With DD-PBE0 on HSE06 geometries, we obtain for the Mg–Ti complex (Mg$_{Zr}$–Ti$_{Zr}$) in monoclinic ZrO$_{2}$ (charge -1, spin 1/2, about C1 symmetry, nucleus: Zr with 7 O at 2.03 to 2.26 Å, 2.21 Å from the atom with the most spin) (remark: this charge is never the stable one; the isotropic part is numerically unsure by about 3 MHz; the isotropic part lacks core polarization) an isotropic ⁹¹Zr hyperfine coupling a of 10.5 MHz.